First-principles data

crystal & space group & functional & result \\
\hline
Al$_{2}$Cu$_{5}$Pd & Pbam & r2SCAN & Cu–Cu nearest-neighbor distance 2.53 Å; nearest-neighbour bond length d(Cu–Al) 2.56 Å; nearest-neighbour bond length d(Pd–Al) 2.57 Å \\
AlBrO & Pca2$_{1}$ & r2SCAN+rVV10 & nearest-neighbour bond length d(Al–O) 1.79 Å; nearest-neighbour bond length d(Al–Br) 2.23 Å \\
ClH$_{2}$I & Cm & r2SCAN+rVV10 & nearest-neighbour bond length d(H–Cl) 1.31 Å; nearest-neighbour bond length d(H–I) 1.63 Å \\
Tl2PaWO6 & Fm-3m & r2SCAN & nearest-neighbour bond length d(W–O) 1.96 Å; nearest-neighbour bond length d(Pa–O) 2.22 Å; nearest-neighbour bond length d(Tl–O) 2.96 Å \\
Cu$_{2}$La$_{8}$Ni & C2/m & r2SCAN & nearest-neighbour bond length d(La–Cu) 2.84 Å; nearest-neighbour bond length d(La–Ni) 3.01 Å \\
CaRb$_{2}$Sb$_{2}$Yb & P-4m2 & r2SCAN+rVV10 & nearest-neighbour bond length d(Ca–Sb) 3.14 Å; nearest-neighbour bond length d(Yb–Sb) 3.14 Å; nearest-neighbour bond length d(Rb–Sb) 3.71 Å \\
InLa$_{3}$ & I4/mmm & r2SCAN & nearest-neighbour bond length d(La–In) 3.53 Å; La–La nearest-neighbor distance 3.53 Å \\
Cl$_{6}$LiSrTm & P-31c & r2SCAN+rVV10 & nearest-neighbour bond length d(Li–Cl) 2.56 Å; nearest-neighbour bond length d(Tm–Cl) 2.59 Å; nearest-neighbour bond length d(Sr–Cl) 2.89 Å \\
Na$_{2}$O$_{6}$PbTe & Pnn2 & r2SCAN & nearest-neighbour bond length d(Te–O) 1.92 Å; nearest-neighbour bond length d(Pb–O) 2.14 Å; nearest-neighbour bond length d(Na–O) 2.19 Å \\
RbCdPdF6 & Imma & r2SCAN & nearest-neighbour bond length d(Pd–F) 1.95 Å; nearest-neighbour bond length d(Cd–F) 2.16 Å; nearest-neighbour bond length d(Rb–F) 2.85 Å \\
BrCl$_{2}$CrTl & P4/mmm & r2SCAN+U+rVV10 & nearest-neighbour bond length d(Cr–Cl) 2.44 Å; nearest-neighbour bond length d(Cr–Br) 2.64 Å; nearest-neighbour bond length d(Tl–Br) 3.46 Å \\
Br$_{4}$CsIn & Pnma & r2SCAN+rVV10 & nearest-neighbour bond length d(In–Br) 2.51 Å; nearest-neighbour bond length d(Cs–Br) 3.64 Å \\
C10H8AgN3O2 & P2/c & r2SCAN+rVV10 & nearest-neighbour bond length d(C–H) 1.08 Å; nearest-neighbour bond length d(O–N) 1.25 Å; nearest-neighbour bond length d(C–N) 1.34 Å; C–C nearest-neighbor distance 1.38 Å; nearest-neighbour bond length d(Ag–N) 2.22 Å \\
K2GeOS2 & C2/m & r2SCAN+rVV10 & nearest-neighbour bond length d(Ge–O) 1.84 Å; nearest-neighbour bond length d(Ge–S) 2.14 Å; nearest-neighbour bond length d(K–O) 3.05 Å; nearest-neighbour bond length d(K–S) 3.08 Å \\
Mn$_{2}$RhSe$_{4}$ & C2/m & r2SCAN & nearest-neighbour bond length d(Mn–Se) 2.49 Å; nearest-neighbour bond length d(Rh–Se) 2.52 Å \\
Ba$_{3}$Cr$_{2}$O$_{9}$Zr & C2 & r2SCAN+U & nearest-neighbour bond length d(Cr–O) 1.87 Å; nearest-neighbour bond length d(Zr–O) 2.08 Å; nearest-neighbour bond length d(Ba–O) 2.77 Å \\
BiTaO4 & Cm & r2SCAN & nearest-neighbour bond length d(Ta–O) 1.84 Å; nearest-neighbour bond length d(Bi–O) 2.12 Å \\
Ca$_{3}$N$_{6}$Pu$_{2}$Zr & C2/m & r2SCAN & nearest-neighbour bond length d(Zr–N) 2.28 Å; nearest-neighbour bond length d(Pu–N) 2.36 Å; nearest-neighbour bond length d(Ca–N) 2.51 Å \\
BaCo2(AsO4)2 & R-3 & r2SCAN+U & nearest-neighbour bond length d(As–O) 1.66 Å; nearest-neighbour bond length d(Co–O) 2.08 Å; nearest-neighbour bond length d(Ba–O) 2.94 Å \\
ordered AlSeI$_{0.5}$Br$_{0.5}$ & Cm & r2SCAN+rVV10 & nearest-neighbour bond length d(Al–Br) 2.26 Å; nearest-neighbour bond length d(Al–Se) 2.44 Å; nearest-neighbour bond length d(Al–I) 2.47 Å \\
AlFe$_{2}$ & P-3m1 & r2SCAN & Fe–Fe nearest-neighbor distance 2.44 Å; nearest-neighbour bond length d(Fe–Al) 2.55 Å \\
Cl$_{2}$Cu$_{3}$F$_{6}$Ti & C2/m & r2SCAN+U & nearest-neighbour bond length d(Ti–F) 1.84 Å; nearest-neighbour bond length d(Cu–F) 1.95 Å; nearest-neighbour bond length d(Cu–Cl) 2.15 Å \\
Al$_{2}$Ge$_{2}$In & P-3m1 & r2SCAN & nearest-neighbour bond length d(Al–Ge) 2.56 Å; nearest-neighbour bond length d(In–Ge) 3.00 Å \\
Zr2Fe3Ga4 & Fmmm & r2SCAN & Fe–Fe nearest-neighbor distance 2.52 Å; Ga–Ga nearest-neighbor distance 2.52 Å; nearest-neighbour bond length d(Zr–Ga) 2.94 Å \\
Hf2Mn3Al & R-3m & r2SCAN & Mn–Mn nearest-neighbor distance 2.58 Å; nearest-neighbour bond length d(Mn–Al) 2.59 Å; nearest-neighbour bond length d(Hf–Mn) 3.00 Å \\
C30H20Cd3N14S12 & P-1 & r2SCAN+rVV10 & nearest-neighbour bond length d(N–H) 1.04 Å; nearest-neighbour bond length d(C–H) 1.08 Å; nearest-neighbour bond length d(C–N) 1.17 Å; C–C nearest-neighbor distance 1.37 Å; nearest-neighbour bond length d(C–S) 1.63 Å; nearest-neighbour bond length d(Cd–N) 2.24 Å \\
Pd5Au & C2/m & r2SCAN & Pd–Pd nearest-neighbor distance 2.78 Å; nearest-neighbour bond length d(Pd–Au) 2.79 Å \\
B$_{2}$La$_{3}$Pd$_{13}$ & P6/mmm & r2SCAN & nearest-neighbour bond length d(Pd–B) 2.17 Å; Pd–Pd nearest-neighbor distance 2.72 Å; nearest-neighbour bond length d(La–Pd) 3.11 Å \\
InLa$_{2}$Si$_{3}$Zn$_{4}$ & P-4m2 & r2SCAN & nearest-neighbour bond length d(Zn–Si) 2.39 Å; nearest-neighbour bond length d(Zn–In) 2.62 Å; nearest-neighbour bond length d(La–Zn) 3.31 Å \\
Na$_{2}$O$_{7}$W$_{2}$ & Cmce & r2SCAN & nearest-neighbour bond length d(W–O) 1.74 Å; nearest-neighbour bond length d(Na–O) 2.35 Å \\
Ca2Ni3AgSb4 & P-4m2 & r2SCAN & nearest-neighbour bond length d(Ni–Sb) 2.48 Å; nearest-neighbour bond length d(Ag–Sb) 2.70 Å; nearest-neighbour bond length d(Ca–Sb) 3.34 Å \\
O$_{8}$PuRb$_{3}$V$_{2}$ & P-3m1 & r2SCAN+U & nearest-neighbour bond length d(V–O) 1.65 Å; nearest-neighbour bond length d(Pu–O) 2.34 Å; nearest-neighbour bond length d(Rb–O) 2.71 Å \\